Computed values

lithium manganese(III) oxide (LiMnO2) (space group P2_1/c, no. 14), pair: Li Mn | PET-OMATPES scaled to PBEsol, in a cluster expansion on structures that the potential relaxed and DFT didn't | disordering temperature T_dis (DFT-scaled MLIP-CE) 1458 K | temperature of complete disorder from a cluster expansion fitted to a machine-learned potential and scaled to DFT 1484 K | antisite defect fraction x_AS(1000 K) from a DFT-scaled MLFF cluster expansion 0.5 % | E_ord (MLIP-CE, scaled to DFT) 59 meV/atom
TiVC2 (space group R-3m), pair: Ti V | PET-OMATPES scaled to r²SCAN, in a cluster expansion on structures that the potential relaxed and DFT didn't | disordering temperature T_dis (DFT-scaled MLIP-CE) 429 K | temperature of complete disorder from a cluster expansion fitted to a machine-learned potential and scaled to DFT 451 K | antisite defect fraction x_AS(1000 K) from a DFT-scaled MLFF cluster expansion 50 % | E_ord (MLIP-CE, scaled to DFT) 13 meV/atom